DFT results

crystal & symmetry & system & functional & remark & result \\
\hline
TaMo3Se8 & Pmm2 & S substituting for Se (site 3 of 4), 1 in 16 & rev-vdW-DF2 & doubtful: the cells may differ in a second way, such as a distortion that only some of them made, so their differences needn't come from the stated change & density of states within about 0.4 eV of the Fermi level 0.287 states/eV per atom \\
Cr1 V5 & Cmmm & - & r²SCAN & - & density of states within about 0.4 eV of the Fermi level 1.308 states/eV per atom \\
InBi & P4/nmm & - & AM05 & - & density of states within about 0.4 eV of the Fermi level 0.353 states/eV per atom \\
In1 Se4 Sn3 & P4/mmm & neutral tin on the selenium site (Sn(Se)) (next to 1 In and 5 Sn), supercell size: 32 atoms & optPBE-vdW & - & density of states within about 0.4 eV of the Fermi level 0.290 states/eV per atom \\
Al1 La1 Zn1 & Imm2 & neutral lanthanum monovacancy (V(La)) (site 1 of 2), supercell size: 24 atoms & r²SCAN & doubtful: the average over energy may be far from the value at the Fermi level itself, and can even change the other way & density of states within about 0.4 eV of the Fermi level 0.492 states/eV per atom \\
NiAl2O4 & Fd-3m & - & GGA-PBEsol & - & density of states within about 0.4 eV of the Fermi level 0.430 states/eV per atom; spin polarisation near the Fermi level -99.95 %; largest spin moment on one atom 1.530 μB \\
Mo3 S6 Se2 V1 & Imm2 & substitutional arsenic on the selenium site (As(Se)), 1/4 substitution & rVV10 & - & density of states within about 0.4 eV of the Fermi level 0.511 states/eV per atom \\
Ca2 Fe1 Ir1 O6 & C2/m & neutral oxygen monovacancy (V(O)) (3-fold site), supercell size: 40 atoms & GGA-PBEsol & not the ground state & density of states within about 0.4 eV of the Fermi level 0.570 states/eV per atom; spin polarisation near the Fermi level -16.08 %; net spin moment of the cell 13.13 μB; largest spin moment on one atom 2.843 μB \\
N5 Nb1 Ti3 Zr1 & R3m & neutral titanium monovacancy (V(Ti)) (site 3 of 3), supercell size: 40 atoms & GAM & doubtful: the cells may differ in a second way, such as a distortion that only some of them made, so their differences needn't come from the stated change & density of states within about 0.4 eV of the Fermi level 0.391 states/eV per atom \\
Nb1 O4 Ru1 & P-421m & substitutional selenium on the oxygen site (Se(O)) (next to 1 Nb and 2 Ru), 1/16 substitution & LDA & - & density of states within about 0.4 eV of the Fermi level 0.368 states/eV per atom \\
Al10 Nb1 W1 & P312 & - & GGA-PBEsol & - & density of states within about 0.4 eV of the Fermi level 0.427 states/eV per atom \\
Au1 Pd7 & Fm-3m & substitutional copper on the palladium site (Cu(Pd)) (next to 2 Au and 10 Pd), 1/28 substitution & rev-vdW-DF2 & - & density of states within about 0.4 eV of the Fermi level 1.477 states/eV per atom \\
Rh2 Sr1 & P63/mmc & substitutional silver on the rhodium site (Ag(Rh)) (site 1 of 2), 12.5% Ag substitution & HISS & - & density of states within about 0.4 eV of the Fermi level 0.535 states/eV per atom \\
Ag1 Au3 Mg2 Y2 & I4mm & - & GGA-PBEsol & - & density of states within about 0.4 eV of the Fermi level 0.535 states/eV per atom; shear modulus (Hill average) 31.61 GPa; Young's modulus (Hill average) 84.09 GPa; highest zone-centre vibration of the computed cell 233.1 cm⁻¹; energy of mixing from MgYAu2 and MgYAg2 in the P4/mmm structure -6.803 meV/atom; Poisson's ratio (Hill average) 0.330 \\
CaAg4Al8Si & P4mm & - & LAK & - & density of states within about 0.4 eV of the Fermi level 0.259 states/eV per atom \\
As2 La4 P1 Sb1 & Cmmm & - & GGA-PBEsol & - & density of states within about 0.4 eV of the Fermi level 0.214 states/eV per atom; energy of mixing from La4PAs3 and La4PSb3 in the Cmmm structure 4.531 meV/atom \\
W3Mo & P4/mmm & - & M11-L & - & density of states within about 0.4 eV of the Fermi level 0.364 states/eV per atom \\
S3 Sc1 U1 & Cmcm & - & r²SCAN & - & density of states within about 0.4 eV of the Fermi level 0.391 states/eV per atom; spin polarisation near the Fermi level 74.28 %; largest spin moment on one atom 2.456 μB \\
Ti2GaN MAX phase & - & substitutional tin on the gallium site (Sn(Ga)), 1/8 substitution & TM & - & density of states within about 0.4 eV of the Fermi level 0.442 states/eV per atom \\
Bi2 La1 Pd1 & C2/m & - & BEEF-vdW & - & density of states within about 0.4 eV of the Fermi level 0.584 states/eV per atom \\
Zr2Ti2GeSi & P4mm & - & HSE & - & density of states within about 0.4 eV of the Fermi level 0.622 states/eV per atom \\
Co1 Cu4 Ni3 & P4mm & substitutional magnesium on the copper site (Mg(Cu)) (site 2 of 3), 1/16 substitution & r²SCAN & - & density of states within about 0.4 eV of the Fermi level 0.640 states/eV per atom; spin polarisation near the Fermi level -52.12 %; net spin moment of the cell 14.36 μB; largest spin moment on one atom 1.993 μB \\
V5Au & Cmmm & neutral Au-on-V antisite (site 2 of 3), 24-atom cell & HSE & - & density of states within about 0.4 eV of the Fermi level 0.686 states/eV per atom \\
As1 Ba2 Pt8 & Cm & substitutional lanthanum on the barium site (La(Ba)), 1/6 substitution & HSE & - & density of states within about 0.4 eV of the Fermi level 0.354 states/eV per atom \\
Pt1 Zn3 & Pm-3m & - & GGA-PBEsol & - & density of states within about 0.4 eV of the Fermi level 0.292 states/eV per atom \\
gamma-VH2 & Fm-3m & neutral H vacancy, 24-atom cell & TPSS & - & density of states within about 0.4 eV of the Fermi level 0.548 states/eV per atom \\
Mo3ReS6Se2 & Imm2 & V substituting for Mo (next to 6 S), 1 in 6 & rVV10 & - & density of states within about 0.4 eV of the Fermi level 0.318 states/eV per atom \\
B1 InP & - & - & LDA & - & density of states within about 0.4 eV of the Fermi level 0.539 states/eV per atom \\
Cr1 Rh7 & Fm-3m & substitutional manganese on the chromium site (Mn(Cr)), 1/4 substitution & GGA-PBEsol & - & density of states within about 0.4 eV of the Fermi level 1.135 states/eV per atom; spin polarisation near the Fermi level 14.55 %; largest spin moment on one atom 3.425 μB \\
cubic NbC & - & - & GGA-PBEsol & - & density of states within about 0.4 eV of the Fermi level 0.376 states/eV per atom \\
Al1 Mg1 Ru4 Sc2 & P4/mmm & - & r2SCAN-L & - & density of states within about 0.4 eV of the Fermi level 0.991 states/eV per atom \\
NiIn6 & P4/mmm & Al substituting for In (site 3 of 3), 1 in 24 & r2SCAN+SOC & - & density of states within about 0.4 eV of the Fermi level 0.477 states/eV per atom \\